DFT results

1. TaNb4CrC3 (Cm, No. 8): mBEEF density of states within about 0.2 eV of the Fermi level 0.461 states/eV per atom
2. Rh6Pt (C2/m, No. 12), -0.8% uniaxial strain along [010]: r2SCAN volume 14 Å³ per atom
3. Al4GeSb2Se (I-42m, No. 121), on the lattice of Ga4GeSb2Se: PBE0 computed band gap 2.0 eV
4. Pb2Si5C (P3m1): HSE06 computed band gap 0.0 eV
5. 2H-TaS2 (P63/mmc), +1% biaxial strain in the (0001) plane, other dimensions held: LDA density of states within about 0.2 eV of the Fermi level 0.801 states/eV per atom, energy relative to the unstrained cell 3.012 meV/atom, mean in-plane stress, positive in tension 2.767 GPa
6. In2AlAs2Sb (P-3m1): WC density of states within about 0.2 eV of the Fermi level 0.473 states/eV per atom
7. Sc5Hf3As8 (R-3m, No. 166): SevenNet-l3i5 (machine-learned potential) (remark: without LO-TO splitting) top optical phonon 226 cm⁻¹
8. double perovskite MgLa2GeO6, -3% biaxial strain in the (0001) plane, other dimensions held: WC mean electron mass 1.18 electron masses
9. CSe2 (Cmce, No. 64), at 0.5 GPa: r²SCAN+D3(BJ) volume 27 Å³ per atom
10. SrCaIrGaO6 (Cm, No. 8): HSE06 largest spin moment on one atom 1.231 μB
11. PtAl4Si (P4/mmm): HSE06 computed band gap 0.0 eV
12. KYO2 (P63/mmc, No. 194): r2SCAN energy of formation -3.1 eV per atom
13. HfZrN2O (I4mm): LDA+U (remark: doubtful) hole mass (harmonic mean over directions) 0.570 m_e
14. Au2CdSiS4 (I-42m, No. 121): PET-MAD-S 1.6 (machine-learned potential) lowest optical phonon at the zone centre (negative if imaginary) -54.53 cm⁻¹
15. RbO4Cl (P42/nmc, No. 137): MACE-MPA-0 (machine-learned potential) energy of formation -0.8 eV per atom [experiment: RbO4Cl (Pnma): formation enthalpy = -437.19 kJ/mol (298 K)]
16. Pd6NiAu (P4/mmm), no spin: r2SCAN density of states within about 0.4 eV of the Fermi level 1.710 states/eV per atom
17. RbAsF4 (C2, No. 5): SevenNet-l3i5 (machine-learned potential) (remark: without LO-TO splitting) top optical phonon 562 cm⁻¹
18. Mg3LaSc2 (P4/mmm, No. 123): WC density of states within about 0.2 eV of the Fermi level 1.141 states/eV per atom
19. Cu3NbS4 (I-42m, No. 121): PBEsol bulk modulus 91 GPa
20. MgCd6S7 (R3m, No. 160), +1.5% biaxial strain in the (0001) plane: PBEsol mean electron mass 0.13 electron masses
21. PdAu3In6 (P3m1, No. 156): PBEsol density of states within about 0.2 eV of the Fermi level 0.371 states/eV per atom
22. Y4CoRhPd (P2/m): r2SCAN mean distance from the Rh site to its 11 nearest neighbours 3.070 Å
23. Zr2CrMnCo2 (Cmcm, No. 63): SevenNet-l3i5 (machine-learned potential) volume 14 Å³ per atom
24. CuAgSn6 (R-3): optB88-vdW (remark: doubtful: it includes the strain energy of another functional's geometry) energy of formation 0.1 eV per atom
25. Ba2In7Sn (P-4m2, No. 115), -1.5% uniaxial strain along [110]: PBEsol (remark: doubtful) density of states within about 0.2 eV of the Fermi level 0.284 states/eV per atom
26. Au7AgPdSn3 (Imm2, No. 44): HISS density of states within about 0.4 eV of the Fermi level 0.217 states/eV per atom
27. Mg3HgZn3S7 (R3m, No. 160): PET-OMat-S (machine-learned potential) bulk modulus 58 GPa
28. CuCd2ScTe4 (Ama2, No. 40): r2SCAN energy of formation -0.7 eV per atom
29. Sc5Ir6Al (Immm): PBEsol density of states within about 0.4 eV of the Fermi level 0.259 states/eV per atom, shear modulus (Hill average) 87.72 GPa, Young's modulus (Hill average) 228.5 GPa, Poisson's ratio (Hill average) 0.302, longitudinal speed of sound in a polycrystal 5.002 km/s, transverse speed of sound in a polycrystal 2.662 km/s
30. Mg2Cd3InCu2 (C222), on the lattice of Mg2Cd3AgCu2: AM05 computed band gap 0.0 eV
31. Pd3SeS5 (R3, No. 146), -2% biaxial strain in the (0001) plane: r²SCAN+D3(BJ) volume 18 Å³ per atom
32. Cr2CN (P-6m2): r2SCAN lattice constant a 2.702 Å, lattice constant c 5.170 Å, density 6.602 g/cm³, mean distance to the nearest neighbour 2.024 Å